Compound, Case, Functional, Remark, Bader electron transfer ΔN (defect → bottom-electrode atoms), "Number of electrons accepted from the defect by the atoms of the top electrode itself, from Bader charge analysis", Bader charge of the moved O [e], Depth of the moved O past the electrode's first metal plane [Å]
a shorted capacitor of polar (Pca21) Hf0.5Zr0.5O2 (001) between Ir(110) electrodes, "8 cation planes thick, ordered alloy, fcc Ir strained to fit the film, abrupt single-domain model, polarization counted from cubic fluorite, polarized from bottom to top, with one O moved from the film's outermost layer into the electrode at the bottom interface, one per 79 Å², neutral cell", r2SCAN+rVV10, not checked against measurements, 0.07, -0.05, -0.86, 2.43
a shorted capacitor of polar (Pca21) Hf0.5Zr0.5O2 (001) between Pt(110) electrodes, "8 cation planes thick, ordered alloy, fcc Pt strained to fit the film, abrupt single-domain model, polarization counted from cubic fluorite, polarized from bottom to top, with one O moved from the film's outermost layer into the electrode at the top interface, one per 79 Å², neutral cell", r2SCAN+rVV10, not checked against measurements; the electrode is strained by up to 5.7%; an electrode reconstructed; the defect is spread over several sites, 0.07, 0.13, -0.75, 1.94
slab of Pca2_1 Hf0.5Zr0.5O2(001) in contact on both sides with the Si face of short-circuited WSi2(001) electrodes, "8 cation planes thick, ordered alloy, tetragonal WSi2 strained to fit the film, abrupt single-domain model, polarization counted from cubic fluorite, polarized from bottom to top, with one O moved from the film's outermost layer into the electrode at the bottom interface, one per 53 Å², neutral cell", r2SCAN+rVV10, not checked against measurements, -0.36, 0.05, -1.59, 2.17